IrSi (space group Pnma), vacancy-mediated Bi diffusion, at a Si lattice site with a paired Si vacancy, cell axes ordered b < a < c / PBEsol on r²SCAN geometries (remark: the same calculation in r2SCAN missed its lab check; an upper bound) / diffusion activation energy at constant vacancy concentration 0.92 eV
bare CoSi2(111), ending in a Si-Co-Si trilayer, ordered monolayer of the carboxylic acid C5H10O2 (R-COOH → RCOO* + ½ H2, R = butyl), grafting density 3.28 molecules/nm², 2 per simulation cell / rev-vdW-DF2 (remark: not checked against measurements) / average reaction energy per adsorbate (uncoated surface and gas as reference, negative = favourable) -1.34 eV / area-normalised energy of reaction between the uncoated substrate and the vapour (negative when exothermic) -4.4 eV/nm² / φ (uncoated substrate) 5.32 eV
germanium (100)-(2×1) surface passivated with one OH and one H per dimer, OH groups in a line on one side of the dimer row, reaction O-H* + Sn(NMe2)4 → O-Sn(NMe2)3* + HNMe2 (first ligand exchange), surface supercell of 1.28 nm² / ωB97M-V//r²SCAN+rVV10 (remark: not checked against measurements) / adsorption energy of the reactant before it reacts (negative values mean binding) -1.13 eV / E(separated products) − E(separated reactants) -1.11 eV / reaction energy at the most stable site found, from separated reactants to separated products -1.16 eV / energy of reaction from isolated reactants to adsorbed products, before any product desorbs -1.50 eV / desorption energy E$_{des}$ (gaseous product) 0.39 eV
lanthanum-doped HfO$_2$ in the polar Pca2_1 phase, La on 6.25% of cation sites with compensating V_O on 1.56% of O sites, film orientation (111), biaxial strain +3%, one Hf$_{30}$La$_2$O$_{63}$ SQS, switching path: uniform, via Pbcm, oxygen through the cation planes / HSE06 on r²SCAN+rVV10 geometries (remark: not checked against measurements) / polarization reversal barrier 195.1 meV per formula unit
zinc-blende AlAs, V$_{\mathrm{Al}}$-Zn$_{\mathrm{Al}}$ complex, at the global minimum of its migration energy profile / DFT (PBEsol) (remark: the pair may not be bound; a rival form or path lies close; not checked against measurements) / lowest principal value of the elastic dipole tensor for q = -4, E$_F$ = E$_{VBM}$ (positive = expansive) -6.1 eV / elastic dipole tensor, middle principal component, q = -4, E$_F$ at VBM, positive if the defect expands the lattice -5.9 eV / highest principal component of the elastic dipole tensor, P$_{max}$ (charge state -4, Fermi level at the valence band maximum, positive for expansion of the host) -5.6 eV
one H$_2$O molecule on free-standing nanoporous monolayer h-BN (one six-atom ring removed, 6 rim atoms each terminated by one H), at the saddle point for passage through the sheet / r²SCAN+rVV10 / average in-plane displacement of the opening's nearest atoms away from the guest 0.09 angstrom
Si2N2O (space group Cmc21), Ge on Si's site, net spin 0 μB at charge 0 and 1 μB at charge -1 / r2SCAN meta-GGA (remark: one charge is never the lowest (negative U); from an extrapolated curve; such values missed their lab check) / energy released on relaxing charge state -1 from the equilibrium geometry of charge state 0 to its own 1.83 eV / electron–phonon coupling strength (Huang–Rhys factor) in charge state -1, from the geometry of charge state 0 45
amorphous InZnO_x (In/Zn = 1/2), O atom (bonded to 1 In and 3 Zn at 1.98 to 2.08 Å), quenched structure 6, no defects / HSE06 on r²SCAN geometries (remark: such values missed their lab check; a learned potential made the glass) / C_Q(¹⁷O) -3.52 MHz